| Formula | System | Functional | Remark | Nuclear quadrupole coupling constant C_Q of ⁷¹Ga [MHz] |
|---|---|---|---|---|
| amorphous In-Ga-Zn oxide (In:Ga:Zn = 1:2:1) | Ga atom (bonded to 5 O at 1.86 to 2.07 Å), defect-free, quenched sample 4 | HSE06 on r2SCAN geometries | such values missed their lab check; a learned potential made the glass | 9.6 |